Calculated properties

| Crystal | Space group | System | Theory | Remark | Result |
|---|---|---|---|---|---|
| Co3Cu2Al8 | Cmmm | - | DFT-PBEsol | - | density of states within about 0.4 eV of the Fermi energy 0.386 states/eV per atom; G_VRH 73.64 GPa; E_VRH 185.3 GPa; Poisson's ratio (Hill) 0.258; longitudinal acoustic velocity (polycrystalline average) 6.911 km/s; transverse elastic wave velocity in the polycrystal 3.947 km/s |
| HfOsAs | P31m | neutral Os vacancy, 27-atom cell | DFT-HSE06 | - | density of states within about 0.4 eV of the Fermi energy 0.288 states/eV per atom |
| Pd3As | P1 | - | DFT-HSE06 | - | density of states within about 0.4 eV of the Fermi energy 0.321 states/eV per atom |
| Co3Cu | R-3m | - | MEAM (force field) | - | compression modulus 194 GPa |
| Au3Al3SeS5 | Cm | - | MACE-MPA-0 (machine-learned potential) | - | compression modulus 78 GPa |
| Zr2Ti2C3 | C2/m | (0 0 1) face, thickness t = 5.3 Å | HSEsol | - | calculated bandgap energy 0.0 eV |
| Cd2SnO4 | Pbam | Br substituting for O (4-fold site), 1 in 16 | DFT-r2SCAN | - | energy of substitution 3.5 eV |
| InBiTe2 | R3m | (11-20) face, thickness t = 6.6 Å | DFT (LDA) | doubtful: it includes the strain energy of another functional's geometry | E_surf 0.5 J m-2 |
| Zr3VTe8 | R-3m | two-dimensional crystal, thickness 1 layer | rVV10 | - | cleavage energy Ecl 0.4 J m-2 |
| Ta3Mo2 | P4/mmm | neutral vacant Mo site (site 1 of 2), 40-atom host supercell | DFT-PBEsol | - | density of states within about 0.4 eV of the Fermi energy 0.905 states/eV per atom |
| Zn2HfO4 | C2/m | - | MS-B86bl | - | mh* (harmonic average over directions) 1.795 m0 |
| Sr2SnS3 | C2/c | (0 0 1) face, thickness t = 15.9 Å | r²SCAN+rVV10 | - | electron affinity (EA) 1.5 eV |
| Ca4S3 | R-3m | (10-11) face, thickness t = 10.2 Å | DFT-r2SCAN | - | E_surf 1.1 J m-2 |
| elemental silver | - | (311)-cut slab, around 10 Å in thickness | DFT-r2SCAN | - | density of states within about 0.2 eV of the Fermi energy 0.262 states/eV per atom |
| VW3Co4Ge4 | Pm | - | BLYP | doubtful: it includes the strain energy of another functional's geometry | formation enthalpy 0.1 eV atom⁻¹ |
| Sr2RuAlO6 | Fm-3m | La substituting for Sr, 1 in 8 | DFT-HSE06 | not the ground state | calculated maximum gap around the Fermi energy 1.490 eV; calculated HOMO-LUMO gap 0.000 eV; net magnetic moment of the simulation cell (spin only) 11 μB; max. atomic spin moment ms 1.897 μB |
| FeSbTe | P21/c | (0 0 1) face, thickness t = 5.9 Å | DFT (LDA) | - | calculated bandgap energy 0.0 eV |
| CaMnFeGe2 | I-4m2 | (1 0 0) face, thickness t = 7.7 Å | HSE12s | doubtful: it includes the strain energy of another functional's geometry | E_surf 1.3 J m-2 |
| Li4SrAs2 | R-3m | - | PET-OMAD-S+D3(BJ) (machine-learned potential) | without LO-TO splitting | highest optical phonon frequency at Γ 459 cm⁻¹ |
| AgCuZnGeTe4 | I-4 | Au substituting for Ag, 1 in 4 | WC | - | density of states within about 0.4 eV of the Fermi energy 0.208 states/eV per atom |
| Ti2Pt2GeSi | R3m | Ti-site Hf (site 1 of 4), 25% Hf doping | HISS | - | calculated maximum gap around the Fermi energy 1.780 eV; calculated HOMO-LUMO gap 1.780 eV |
| Fe5PtPd4 | P4/mmm | - | EAM (force field) | - | G_VRH 56.01 GPa; E_VRH 152.3 GPa; single-crystal elastic constant C11 278.1 GPa; single-crystal elastic constant C12 110.8 GPa; single-crystal elastic constant C13 162.6 GPa; single-crystal elastic constant C33 202.5 GPa |
| Fe2CoNi2 | R-3m | (10-11) face, thickness t = 8.6 Å | r²SCAN+rVV10 | - | density of states within about 0.2 eV of the Fermi energy 0.729 states/eV per atom; spin polarization near EF -61.79 %; max. atomic spin moment ms 3.150 μB |
| YGa6 | P4/nbm | (1 0 1) face, thickness t = 11.6 Å | mBEEF | - | workfunction 4.2 eV |